Simulation summary

| Crystal | Symmetry | System | Functional | Result | experiment |
|---|---|---|---|---|---|
| MnNiZn4Cd2 | P4/mmm | - | DFT-LDA | density of states within about 0.2 eV of the Fermi level 0.407 states/eV per atom; spin polarisation near the Fermi level -12.68 %; largest spin moment on one atom 2.950 μB | - |
| silicon dioxide (SiO₂) | P2₁ | +4.5% shear strain between [100] and [010] | r²SCAN+D3(BJ) | calculated band gap 6.4 eV | unstrained SiO2 (phase not stated): band gap = 9.0 eV (300 K) |